Simulation summary

We ran DFT (r2SCAN) on monoclinic Al3Cu2Sr4 [C2/m] and found that its states at the Fermi level is 0.57 per eV per atom.
We ran DFT (r2SCAN) on orthorhombic ordered ScIn1.5Ga1.5 [Pmmm] and found that its mean Bader charge (Sc) is 1.40 e, its mean Bader charge (In) is -0.36 e and its mean Bader charge (Ga) is -0.58 e.